Calculated properties

According to LC-ωPBE-D3(BJ)/SMD//B3LYP-D4, the Si-O bond-breaking step in the wet etch of Si(CH3)2(OH)-OSi(OH)3 (low-k organosilicate glass cluster model) by aqueous HF with H3PO4 (3 further explicit waters, etchant at 1 mol/L, its parts already together, associative path) (remark: this method missed its lab check) has a Δ‡G at 25 °C (greatest increase from the reactants or any preceding local minimum) of 81.0 kJ mol⁻¹ and a lg(k/s⁻¹) per bond from Eyring theory at 25 °C and c(preassociated etchant) = 1 mol/L of -1.4.
At the harmonic transition-state theory on optB88-vdW//rev-vdW-DF2 level, the elementary step CCCHCO* + * → CHCC* + CO* on Ir(100) (remark: the same calculation in rev-vdW-DF2 missed its lab check on barriers) shows a log₁₀ of the forward rate constant k_f (s⁻¹) at 200 °C of 5.6, a log₁₀ of the forward rate constant k_f (s⁻¹) at 300 °C of 7.0, a log₁₀ of the forward rate constant k_f (s⁻¹) at 400 °C of 8.0 and a log10 of the reverse rate constant in s⁻¹ at 300 °C, per site at unit coverages of 2.2.
At the DD-r2SCAN level, P on Se's site in 2H-WSe2 (P63/mmc) (net spin 1 μB at charge 0 and 0 μB at charge -1) (remark: depends on the cell's size; such values missed their lab check) shows a lattice relaxation energy in charge state 0, starting from the relaxed structure of charge state -1 of 0.02 eV, a Huang–Rhys factor on the q = 0 potential energy surface, starting from the q = -1 structure of 1.3, an effective phonon energy at charge 0, 0/-1 configuration coordinate of 15 meV, a lattice relaxation energy in charge state -1, starting from the relaxed structure of charge state 0 of 0.03 eV, a Huang–Rhys factor on the q = -1 potential energy surface, starting from the q = 0 structure of 1.6 and an effective phonon energy at charge -1, 0/-1 configuration coordinate of 18 meV.
At the HSE06 on r2SCAN geometries level, a Zn atom (bonded to 4 O; 3.70 Å from the defect) at an O vacancy (charge 0; the missing O was bonded to 1 In and 3 Zn; nearest metals Zn at 1.8 Å, Zn at 1.9 Å, In at 2.2 Å, Zn at 2.8 Å and Zn at 3.4 Å) in amorphous In-Zn oxide (In:Zn = 1:3) (remark: such values missed their lab check; a learned potential made the glass) shows a ⁶⁷Zn NQCC (C_Q) of 22.9 MHz.
At the TASK on r2SCAN geometries level, anatase TiO2 (I41/amd) with Zr on 3.12% of the Ti sites (9.1×10²⁰ cm⁻³) (periodic array of neutral dopants, at the undoped r2SCAN lattice, no spin-orbit coupling) (remark: not checked against measurements) shows a number of free carriers each dopant contributes to the host bands of 0.00.
At the hybrid DFT (HSE06) level, Ba/Nb co-doped tetragonal ZrO2 (P42/nmc) with 6.25% Ba and 12.5% Nb on the cation sites (stress-free, one quasi-random Zr26Nb4Ba2O64 cell) (remark: not checked against measurements; the tetragonal cell is distorted, and is tetragonal only on average) shows a shortest edge length of the pseudo-cubic unit cell of 5.104 Å, an intermediate axis length of the pseudocubic unit cell of 5.198 Å and a pseudocubic long-axis length of 5.440 Å.
At the r2SCAN with HSE06 band edges level, Si on O's site in tetragonal BaTiO3 (P4mm) (on the 1b site with 2 Ti neighbours at a mean 2.05 Å) (remark: the perfect host is probably unstable at 0 K; a lower state may be missing; a charge may not be stable; a further charge may be stable) shows a highest stable charge state of 6 e.
According to hybrid DFT (HSE06), O vacancy in the vicinity of the a-SiO2/a-La2O3 interface (3.3 Å into the amorphous SiO2 from interface 2, at a site bonded to 2 Si, Fermi level at the VBM of amorphous La2O3, against O2 molecules) (remark: one site in one model; a nearby site is lower; a lower state of another sort isn't counted; not checked against measurements) has a formation energy of the +2 charge state of 2.77 eV.
According to DFT (r2SCAN), an In atom (neighbours O at 2.03, 2.08, 2.09 and 2.20 Å; nearest metal Zn at 3.10 Å; 2.44 Å from the defect) at an O vacancy (charge +2; the missing O was bonded to 1 In, 1 Ga and 1 Zn; nearest metals Zn at 2.3 Å, In at 2.4 Å, Ga at 2.6 Å, In at 3.0 Å and In at 3.2 Å) in amorphous mixed oxide of indium, gallium and zinc in the atomic proportions 2:3:1 (remark: such values missed their lab check, which had only other elements; a learned potential made the glass; includes a lasting rearrangement of the glass) has a ¹¹⁵In C_Q of 666 MHz and an EFG tensor asymmetry of 0.28.
At the r2SCAN+rVV10//rev-vdW-DF2 level, the reaction H2* + Br* → HBr* + H* on Sc/Si-terminated ScSi(010) (axes c < a < b) (remark: not checked against measurements) shows a reaction energy E_rxn, non-interacting separate adsorbates of 2.19 eV.
According to DFT (PBEsol), the band of the Si-O stretch of OH bonded to Si (mixed with the bend of OH bonded to Si; motion of the slab's own bonds; the 2nd highest in wavenumber of 3 such; 3 modes per cell) at the reacting site after the step O-H* + SiPh(OMe)3 → O-SiPh(OMe)2* + MeOH on α-cristobalite SiO2(101) with 4.9 single silanols per nm² (1.6 nm² cell) (remark: such values missed their lab check in r2SCAN+rVV10; another conformer than in r2SCAN+rVV10; the product may have lower forms) has a harmonic freq. (intensity-weighted avg.) of 949 1/cm.
At the PBE0-D3(BJ)//ωB97X-D3(BJ) level, the gas-phase protolysis MoCp2Cl2 + HI → MoCpCl2I + CpH (remark: the same calculation in ωB97M-V missed its lab check on activation energies) shows an enthalpy change at 298 K from the separated reactants to the singlet activated complex of step 2 of 2 of 107.2 kJ mol⁻¹.
According to DFT (r2SCAN), hexagonal WC (tungsten carbide) (P-6m2, hexagonal) (WC-type structure, in shear on (0001) along [2-1-10], other stresses relaxed) (remark: not checked against measurements; approximate; only a few wavevectors were tested) has an ideal strength (true stress, limited by elastic instability) of 42.0 GPa and an engineering shear strain at which the crystal first becomes unstable of 16.9 %.
According to r2SCAN-D4//ωB97X-D3(BJ) (ωB97X-V for some structures), the product complex of the gas-phase protolysis Co(CH2CHCH2)(CO)3 + CH3CH(CH3)OH → Co(CH3CH(CH3)O)(CO)3 + CH3CHCH2 (singlet) (remark: not checked against measurements) has an enthalpy relative to the separated reactants at 298 K of 25.3 kJ mol⁻¹.
According to DFT (r2SCAN), W migration by the vacancy mechanism in Ni3Si (Pm-3m) (on Ni's site, paired with a vacancy of Ni) (remark: this method missed its lab check; an upper bound) has an activation energy of diffusion at a fixed vacancy concentration of 0.76 eV.
According to rev-vdW-DF2//r2SCAN+rVV10, the reaction HCl(g) → HCl(surface, split or whole) on β-Si3N4(10-10) (4.5 NH2/nm², 4.5 NH/nm²) after uptake of 6.0 HCl/nm² (1.32 nm² cell) (remark: not checked against measurements) has an integral reaction energy at this coverage, averaged from zero coverage of -1.08 eV and a mean ΔE_rxn from 4.5 nm⁻² up to this coverage of -0.80 eV.
According to r2SCAN+rVV10, MoF6 on clean AlN(10-10) (coverage 1.08 per nm², intact) (remark: not checked against measurements; the program warned about an electronic state; the gap nearly closes, so it's sensitive to the cell and method; at best metastable, as a reacted form is lower in r2SCAN+rVV10) has an adsorption energy, defined as E(adsorbate/surface) − E(surface) − E(free adsorbate) of -2.84 eV.
According to RPBE + harmonic transition-state theory on rescaled rev-vdW-DF2 geometries and vibrations, outward O diffusion at the N-terminated (10-11) surface of ε-TaN (1.2 O atoms/nm², from its most stable site up to 2.15 Å deep to that on the surface) (remark: not checked against measurements; metastable, as a structure with a displaced host atom lies lower) has a log10 k (k in s⁻¹) at 200 °C of 12.8, a log10 k (k in s⁻¹) at 300 °C of 12.9 and a log10 k (k in s⁻¹) at 400 °C of 12.9.
According to HSE06 on r2SCAN geometries, an O atom (bonded to 2 In and 1 Ga at 1.84 to 2.06 Å) in a-InGaO (In:Ga = 1:1) (defect-free, quenched sample 5) (remark: such values missed their lab check; a learned potential made the glass) has a ¹⁷O C_Q of 5.40 MHz.
At the BEEF-vdW + harmonic transition-state theory on rescaled rev-vdW-DF2 geometries and vibrations level, O out-diffusion at Si-terminated ZrSi2(021) (axes c < a < b, the most weakly bound atom of an adsorbed layer of 4.9 O atoms/nm² (3 per cell), with the others left on the surface, from its most stable site 2.58 to 5.16 Å deep to that up to 2.58 Å deep) (remark: not checked against measurements) shows a log10 k (k in s⁻¹) at 200 °C of 7.6, a log10 k (k in s⁻¹) at 300 °C of 8.6 and a log10 k (k in s⁻¹) at 400 °C of 9.2.
At the DFT-LDA level, zinc blende GaN with Li on 2.08% of the cation sites and Si on 4.17% of the cation sites (stress-free, one quasi-random Ga45Si2LiN48 cell) (remark: not checked against measurements) shows an energy relative to the wurtzite phase of 19.0 meV per formula unit.
According to hybrid DFT (HSE06), the vacancy-Nb pair (V_O–Nb_Hf) in baddeleyite-type hafnium oxide (charge -2, spin 1/2, on the O site with 4 Hf at a mean 2.20 Å, about C1 symmetry, nucleus: Nb with 6 O at 2.08 to 2.36 Å, part of the defect and with the most spin) (remark: transition-metal guests' couplings missed their lab check; the orbital term is left out, and may be large) has a dipolar ⁹³Nb hyperfine coupling T (A∥ = A_iso + 2T) of -70.5 MHz.
According to RPBE on r2SCAN geometries, substitutional Rh on the Al site in cubic AuAl2 (purple plague) (Fm-3m, cubic) (rich limits set by the pure elements or spontaneous vacancies, ignoring other compounds) (remark: not checked against measurements) has a Rh impurity formation energy in the Au-rich limit, referenced to bulk Rh of 0.25 eV and a Rh impurity formation energy in the Al-rich limit, referenced to bulk Rh of 0.88 eV.
At the DD-r2SCAN level, the Zn-Hf pair (Zn_Ga–Hf_Ga) in beta-gallium oxide (C2/m, monoclinic) (in its lowest form at each charge) (remark: the supercell may bias an open shell's anisotropy; not checked against measurements) shows a dE_f/dε_∥ ((001) biaxial strain, tension positive, charge state +1, E_F = E_VBM) of -233 meV/% and a strain coefficient of the formation energy for uniaxial stress along [100], tension positive, charge state q = +1, E_F = VBM of -73 meV/%.
At the DFT (r2SCAN) level, an O atom (bonded to 2 In and 2 Zn at 1.88 to 2.17 Å) in a-InZnO (In:Zn = 1:5) (defect-free, quenched sample 3) (remark: such values missed their lab check; a learned potential made the glass) shows a ¹⁷O C_Q of -2.00 MHz and an EFG tensor asymmetry of 0.54.
According to DFT (r2SCAN), the complex of two aluminum atoms replacing two silicon atoms in orthorhombic NiSi (nickel monosilicide) (Pnma, orthorhombic) (MnP type structure, 96-site supercell, 3.28 Å apart, on lattice sites 3.33 Å apart, sharing 2 host neighbours) has a shortest of the 2 different Al off-centering distances d_off of 0.07 Å and an off-center displacement of Al (higher of 2 different values) of 0.13 Å.
According to DFT (PBEsol), randomly placed Nb atoms on Al sites in RuAl (Pm-3m) (2.8 per 100 lattice sites, or 6% of the Al sites) has a minimum Nb–Nb nearest-neighbor distance of 3.11 Å, a d_min(Nb–Al) of 2.91 Å, a d_min(Nb–Ru) of 2.58 Å, a minimum Al–Al nearest-neighbor distance of 2.93 Å, a d_min(Al–Ru) of 2.55 Å and a minimum Ru–Ru nearest-neighbor distance of 2.90 Å.
According to ωB97M-V//r2SCAN+rVV10, RuCp2 adsorbed on chlorinated α-Al2O3(0001), with 5.1 terminal Cl and 5.1 bridging OH per nm² (coverage 0.73 per nm², intact) (remark: not checked against measurements) has an adsorption energy, defined as E(adsorbate/surface) − E(surface) − E(free adsorbate) of -0.38 eV.
At the DFT (r2SCAN) level, an O atom (bonded to 2 In and 1 Zn; 3.30 Å from the defect) at interstitial H (charge +1; as a hydroxyl; nearest metals In at 2.6 Å, Ga at 2.7 Å, In at 2.7 Å, In at 2.8 Å and In at 2.8 Å) in amorphous In-Ga-Zn oxide (In:Ga:Zn = 3:1:1) (remark: such values missed their lab check; a learned potential made the glass) shows a ¹⁷O C_Q of 5.79 MHz and an EFG tensor asymmetry of 0.53.
At the r2SCAN+rVV10 level, GaN(0001), with NH2 on three in four of the top Ga atoms and NH3 on the rest, after adsorbing 3.8 HCl per nm² (1.05 nm² cell) (remark: a rebuilt layer, which a real surface needn't reach; the polar slab has an unscreened field) shows a mean net atomic charge (Bader) of added H with 1 N neighbours of 0.42 e and a mean H-N bond length for added H bonded to 1 N of 1.033 Å.
According to HISS, O vacancy in the vicinity of the a-SiO2/a-Al2O3 interface (5.2 Å into the amorphous Al2O3 from interface 1) (remark: one site in one model; the glass itself may hold the carrier; the same calculation in HSE06 missed its lab check) has a (0/-2) charge transition level above the VBM of amorphous Al2O3 of 5.86 eV.
According to binary-encounter-Bethe (BEB) theory on G0W0 levels//ωB97X-D3(BJ), gaseous OsH3 (name: osmium trihydride) (remark: not checked against measurements) has a total electron ionization cross section at 70 eV of 8.96 Å², a total electron ionization cross section at 100 eV of 8.48 Å², a total electron ionization cross section at 200 eV of 6.56 Å², a total electron ionization cross section at 500 eV of 3.79 Å² and a total electron ionization cross section at 1000 eV of 2.29 Å².